Calculated properties

Q: What does LDA on r2SCAN+rVV10 geometries give for a freestanding (101)-oriented ZrO2 thin film 4 cation layers thick, cut from the ferroelectric orthorhombic Pca2_1 phase (c-axis polarization, 1×2 surface periodicity, positive face gaining and negative face losing 1 O²⁻ per 74 Å²) (remark: not checked against measurements; it may have no barrier to the lower form; only metastable)?
A: The specific surface energy (mean of both faces) is 1.85 J/m^2, the relative energy ΔE referenced to monoclinic P21/c bulk is 1107.9 meV per cation, the energy change ΔE on adding charges to the faces of the bare film, per pair (negative if exothermic) is 0.136 eV and the vacuum level difference between the polar faces (positive minus negative) is -0.02 eV.

Task: estimate the LDA on r2SCAN+rVV10 geometries result for a free-standing Hf0.5Zr0.5O2 slab (parent phase: tetragonal P42/nmc, orientation: (101), cation layers: 5) (indexed with a = 3.6 Å, b = 3.6 Å, c = 5.2 Å, Hf and Zr on alternating planes, each surface with 1 added O in peroxide form per 45 Å²) (remark: not checked against measurements).
Answer: specific surface energy (mean of both faces, relative to the crystal and free O2 at 0 K) 1.27 J/m^2, ΔE vs. bulk m-phase (P21/c) and free O2 at 0 K 440.8 meV per cation, polymorph energy of the bulk from which the slab was cut, measured from the monoclinic (P21/c) bulk 84.7 meV per cation, energy to add oxygen from O2 to the adsorbate-free film as peroxide, per added atom (negative if downhill) -0.502 eV and absolute value of the vacuum-level discontinuity across the film 0.01 eV